Bi$_2$Te$_3$/GeI$_2$ bilayer by r²SCAN+rVV10 -> binding energy per unit area 11.38 meV/Å², van der Waals gap 3.71 Å, interface dipole Δ 0.07 eV
Pm$\bar{3}$m LuMg(110)/P6$_3$mc GaN(11$\bar{2}$0) junction by r²SCAN+rVV10 (remark: this method failed a lab check: work of separation) -> interface separation energy 2.56 J/m^2
Fe(110) on ZrO2(001) (baddeleyite structure) by r²SCAN+rVV10 -> interlayer distance at the interface 1.34 Å
P6$_3$/mmc Co(0001)/F$\bar{4}$3m CdS(110) junction by r²SCAN+rVV10 -> shortest interfacial contact distance 2.29 Å, interface dipole Δ 0.85 eV
P6$_3$/mmc Ta$_2$AlC(0001)/R$\bar{3}$m Ba$_2$NF(0001) junction by r²SCAN+rVV10 -> shortest interfacial contact distance 2.01 Å, interface dipole Δ 2.42 eV
I$\bar{4}$2d AgAlS$_2$(101)/I$\bar{4}$2d MgSiAs$_2$(101) interface, fit 2 by r²SCAN+rVV10 with HSE06 band edges (remark: this method missed its lab check) -> hole barrier from the film into the substrate -0.64 eV, electron barrier from the substrate into the film 0.80 eV
Li_i at the Si$_{0.5}$Ge$_{0.5}$/Si(001) heterointerface, areal density 1.69 × 10¹⁴ cm⁻² by hybrid DFT (HSE06) (remark: the alloy is an ordered stand-in) -> interface segregation energy E$_{seg}$ with respect to bulk Si -0.06 eV, segregation energy from bulk Si$_{0.5}$Ge$_{0.5}$ 0.00 eV, E(impurity in Si$_{0.5}$Ge$_{0.5}$) − E(impurity in Si) -0.06 eV
HfSSe/MoSeTe bilayer by r²SCAN+rVV10 with HSE06 band edges (remark: unreliable, as it has next to no gap; this method failed a lab check: barrier for holes) -> hole barrier from the bottom layer into the top layer 1.103 eV
Pnma Ir$_2$Si(100)/Cmcm ScGe$_2$(010) junction by r²SCAN+rVV10 -> interface separation energy 4.63 J/m^2, shortest interfacial contact distance 2.49 Å, work function of the film minus that of the substrate 2.10 eV
crystalline TaZrC$_2$ gate on a-HfO$_2$, with 2 interfacial O atoms per nm² by r²SCAN with HSE06 band edges (remark: a learned potential made the glass; doubtful) -> hole barrier height 3.026 eV
LaZn on Ge(001) by r²SCAN with HSE06 band edges (remark: this method failed its lab check) -> electron barrier height 0.20 eV, hole barrier height 0.45 eV
Ru(0001) on CeO$_2$(111) (fluorite structure) by r²SCAN+rVV10 (remark: this method failed a lab check: a work of adhesion's change between two substrates) -> work of interfacial separation per unit area 2.16 J/m^2, metal–substrate work of adhesion W$_a$ (not exceeding 2σ_metal) 2.16 J/m^2, contact angle 109 deg
I$\bar{4}$2d ZnCN$_2$(110)/R$\bar{3}$m NaErS$_2$(0001) interface by r²SCAN+rVV10 with HSE06 band edges (remark: 4f levels left out) -> hole barrier from the film into the substrate -1.88 eV, electron barrier from the substrate into the film -0.10 eV
GeS monolayer supported on VSe$_2$ by r²SCAN+rVV10 with HSE06 band edges (remark: this method failed a lab check: a barrier's change between two contacts, against spectra) -> electron barrier height 1.845 eV, hole barrier height 0.554 eV
P4/nmm Bi$_2$OS$_2$(001)/C2/m Y$_2$Si$_2$O$_7$(110) junction by r²SCAN+rVV10 -> interface separation energy 0.56 J/m^2, shortest interfacial contact distance 2.71 Å, interface dipole Δ 0.03 eV
Pm$\bar{3}$m Ti$_3$AlC(110)/Imma MgB$_7$(010) junction by r²SCAN+rVV10 (remark: this method failed a lab check: work of separation) -> interface separation energy 4.20 J/m^2
F-43m ZnTe(110) on P-4m2 InGaSb2(112) [zincblende (110)] by hybrid DFT (HSE06) (remark: not checked against measurements) -> hole barrier from the film into the substrate -0.80 eV, electron barrier from the substrate into the film 1.13 eV
β-Al$_{0.75}$Ga$_{1.25}$O$_3$/β-Al$_{0.25}$Ga$_{1.75}$O$_3$ heterostructure on a (010) β-Al$_{0.25}$Ga$_{1.75}$O$_3$ substrate by a dielectric-dependent hybrid with spin–orbit coupling -> electron barrier from the first layer into the second layer -0.535 eV, calculated band gap E$_g$ of the first layer 5.848 eV, calculated band gap E$_g$ of the second layer 5.310 eV
F as an interstitial at the interface of Si on Si0.75Ge0.25(001), 1.66×10¹⁴ per cm² by DFT (r2SCAN) (remark: the alloy is an ordered stand-in) -> energy of an interstitial in Si$_{0.75}$Ge$_{0.25}$ away from the interface, relative to the main interface site 0.06 eV, ΔE (interface interstitial minus main interface site) 0.00 eV, ΔE (interstitial in Si bulk minus main interface site) 0.01 eV
I4$_1$/amd Mo$_2$N(001)/Fm$\bar{3}$m BaO(100) junction by r²SCAN+rVV10 (remark: this method failed a lab check: work of separation) -> interface separation energy 1.10 J/m^2
P6$_3$/m Si$_3$N$_4$(0001) contacted by P6$_3$/mmc Zn(0001) by r²SCAN+rVV10 with HSE06 band edges (remark: this method failed a lab check: a barrier's change between two metals on one substrate) -> electron barrier height 3.65 eV, hole barrier height 2.14 eV
Imma BaPbO$_3$(001) contacted by P6/mmm AlB$_2$(10$\bar{1}$1) by r²SCAN+rVV10 with HSE06 band edges (remark: this method failed a lab check: a barrier's change between two metals on one substrate) -> electron barrier height -1.41 eV, hole barrier height 1.93 eV
P21/m ZrTe3(10-1) on P-43m Cu3TaS4(110) by r²SCAN+rVV10 with HSE06 band edges (remark: this method failed a lab check: a barrier's change between two metals on one substrate) -> electron barrier height 2.21 eV, hole barrier height 0.64 eV
Ti(0001) on Sn-terminated SrSnO$_3$(010) (orthorhombic perovskite structure) by r²SCAN+rVV10 (remark: the interface didn't stay intact) -> interlayer distance at the interface -0.26 Å
Pnma NiSi(001)/C2 Ni$_5$Ge$_3$(001) junction by r²SCAN+rVV10 -> interface separation energy 3.69 J/m^2, shortest interfacial contact distance 2.23 Å, work function of the film minus that of the substrate -0.11 eV
crystalline Re on amorphous HfSiO4 with 4.5 O/nm² between them by DFT (r2SCAN) (remark: a learned potential made the glass) -> vacuum WF of the gate electrode with the dielectric removed 5.204 eV, work of separation with slabs frozen at the interface geometry 0.991 J/m^2
R$\bar{3}$m RbErO$_2$(0001)/Pnma GeSe(100) interface by r²SCAN+rVV10 with HSE06 band edges (remark: 4f levels left out) -> hole barrier from the film into the substrate 0.31 eV, electron barrier from the substrate into the film 4.06 eV
C54-TiSi$_2$(311)/Si(111) interface with interstitial O, areal density 1.3 × 10¹⁴ cm⁻² by DFT (r2SCAN) (remark: the contact is strongly strained; an idealized interface; this method failed its lab check) -> interface segregation energy E$_{seg}$ with respect to bulk Si -0.64 eV, segregation energy from bulk C54-TiSi$_2$ -1.80 eV, partition energy E$_{part}$, TiSi$_2$ (C54) vs. silicon, positive if the dopant prefers Si 1.16 eV
YRh/AlP(001) interface by DFT (r2SCAN) -> specific interfacial energy -0.11 J/m^2
crystalline W gate on a-Al$_2$O$_3$, with 4.5 interfacial O atoms per nm² by DFT (r2SCAN) (remark: a learned potential made the glass) -> vacuum WF of the gate electrode with the dielectric removed 5.546 eV, work of separation with slabs frozen at the interface geometry 3.298 J/m^2
InP/In$_{0.8125}$Ga$_{0.1875}$As$_{0.5}$P$_{0.5}$ heterostructure on a (001) InP substrate by HSE06 with spin–orbit coupling -> electron barrier from the first layer into the second layer -0.184 eV, hole barrier from the first layer into the second layer -0.262 eV, calculated band gap E$_g$ of the first layer 1.384 eV, calculated band gap E$_g$ of the second layer 0.938 eV
substitutional Ge on the Si site at the C54-TiSi$_2$(111)/Si(001) interface, areal density 1.12 × 10¹⁴ cm⁻² by DFT (r2SCAN) (remark: an idealized interface; this method failed its lab check) -> Φ$_{Bn}$ 0.33 eV, Φ$_{Bp}$ 0.45 eV